ordered GaSb0.5P0.5 in Pmc2_1, #26; BEEF-vdW; energy of mixing from GaP and GaSb in the P63mc structure: 53.10 meV/atom